Hf2InTe4 in P2/m, neutral In-on-Hf antisite (site 2 of 2), 28-atom cell, from the pure elements | BEEF-vdW (remark: doubtful: it includes the strain energy of another functional's geometry) | energy of formation: 1.3 eV
Pt7MgCa2P3 in #119, neutral Pt antisite on the P site (4-fold site), pure-element reservoirs, 26-atom supercell | GGA-PBEsol | energy of formation: 3.1 eV
MnSn4 in Fmmm, neutral O interstitial, 30-atom cell, Mn-rich | HSE06 hybrid DFT (remark: doubtful: it includes the strain energy of another functional's geometry) | energy of formation: -0.9 eV
HCrO2 in #9, neutral O monovacancy (site 1 of 2), pure-element reservoirs, 32-atom supercell | GGA-PBEsol (remark: doubtful: it relaxed to a cell whose proportions differ from the given one's by over 8%) | energy of formation: 4.3 eV
AuRbCsP in #40, neutral native Cs interstitial, pure-element reservoirs, 32-atom supercell | PET-OMat-S+D3(BJ) (machine-learned potential) | energy of formation: 1.6 eV
ZnCs2Si in #63, neutral Cs monovacancy, pure-element reservoirs, 32-atom supercell | DFT-LDA (remark: doubtful: it includes the strain energy of another functional's geometry) | energy of formation: 1.0 eV
Ag3PdSc3O8 in #12, neutral Sc monovacancy (site 1 of 2), pure-element reservoirs, 30-atom supercell | OFR2 (remark: doubtful: it includes the strain energy of another functional's geometry) | energy of formation: 11.7 eV
AuScOSe in #4, neutral Se antisite on the Au site (6-fold site), pure-element reservoirs, 32-atom supercell | MS-B86bl (remark: doubtful: it includes the strain energy of another functional's geometry) | energy of formation: 0.5 eV
Ag2CoSc6 in #38, neutral Ag monovacancy, pure-element reservoirs, 27-atom supercell | HSE06 hybrid DFT (remark: doubtful: it includes the strain energy of another functional's geometry) | energy of formation: 1.2 eV
Sn3In3Au3Pd in #156, neutral Pd antisite on the Sn site (6-fold site), pure-element reservoirs, 30-atom supercell | r2SCAN meta-GGA | energy of formation: 0.3 eV
NiCuIn3 in P3m1, neutral Cu-on-Ni antisite, 30-atom cell, from the pure elements | HSE06 hybrid DFT (remark: doubtful: it includes the strain energy of another functional's geometry) | energy of formation: 0.8 eV
Ru3PtAl4 in R-3m, neutral Al-on-Ru antisite (14-fold site), 32-atom cell, from the pure elements | optB88-vdW (remark: doubtful: it includes the strain energy of another functional's geometry) | energy of formation: 0.9 eV